Computed values

## 4H-SiC in P63mc, Mg on Si's site next to N on C's site, 4H polytype, charge -1, on the Si site with 4 C at 1.88 to 1.89 Å and the C site with 4 Si at 1.88 to 1.90 Å, atom: Si with 1 N at 1.82 Å and 3 C at 1.87 to 1.88 Å, 1.8 Å from the defect
HSE06 ΔSCF on r2SCAN geometries results
remark: such values missed their lab check; the frozen core may make Si's shifts 10 to 20% too large
Si 2p binding energy shift with respect to the corresponding site in the pristine bulk: 0.26 eV
Si 2p BE shift referenced to the mean over Si sites in the pristine host: 0.24 eV